DFT results

According to HSE12s, an Au_{Pd} center in BaPdRhGe2 (space group No. 119) (1 in 5) has a density of states within about 0.4 eV of the Fermi energy of 0.531 states/eV per atom.
At the r2SCAN+rVV10 level, Li substituting for Pd (site 3 of 3) in Pd5Au2Cu (space group Pbam) (1 in 20) shows a density of states within about 0.4 eV of the Fermi energy of 0.894 states/eV per atom.
At the r2SCAN+rVV10 level, TaCoSi (space group No. 62) shows a density of states within about 0.4 eV of the Fermi energy of 0.387 states/eV per atom.
According to r2SCAN+SOC, Nb substituting for Zr in Hf2ZrC3 (space group P-3m1) (12.5% Nb) has a density of states within about 0.4 eV of the Fermi energy of 0.142 states/eV per atom.
At the rev-vdW-DF2 level, Zr3TiTe8 (space group R-3m) shows a density of states within about 0.4 eV of the Fermi energy of 0.402 states/eV per atom.
At the HSE06 level, BaLa4FeCu4O13 (space group No. 83) shows a density of states within about 0.4 eV of the Fermi energy of 0.101 states/eV per atom, a spin polarization near the Fermi level of -0.76 % and a largest local spin magnetic moment μ_spin of 4.064 Bohr magnetons.
At the HSE06 level, FeTi2Si2 (space group No. 12) (remark: doubtful: the average over energy may be far from the value at the Fermi level itself, and can even change the other way) shows a density of states within about 0.4 eV of the Fermi energy of 0.338 states/eV per atom.
At the PBEsol level, Zn substituting for Mg (site 1 of 2) in Mg3CrPt12 (space group P4/mmm) (1 in 6) shows a density of states within about 0.4 eV of the Fermi energy of 0.824 states/eV per atom, a spin polarization near the Fermi level of 15.94 %, a net spin magnetisation per cell of 3.872 Bohr magnetons and a largest local spin magnetic moment μ_spin of 2.251 Bohr magnetons.
At the HSE06 level, Mg2TaPd9 (space group P4/mmm) shows a density of states within about 0.4 eV of the Fermi energy of 0.427 states/eV per atom.
According to HSE12s, a Ni_{Ag} center in Ti3AgCu4 (space group No. 25) (1 in 4) has a density of states within about 0.4 eV of the Fermi energy of 0.605 states/eV per atom.
At the BEEF-vdW level, LaFeSi2 (space group No. 63) shows a density of states within about 0.4 eV of the Fermi energy of 0.605 states/eV per atom.
At the rev-vdW-DF2 level, a neutral V_{Te} center (next to 3 Zr) in Hf4ZrS8Te2 (space group No. 156) (45-atom cell) shows a density of states within about 0.4 eV of the Fermi energy of 0.295 states/eV per atom.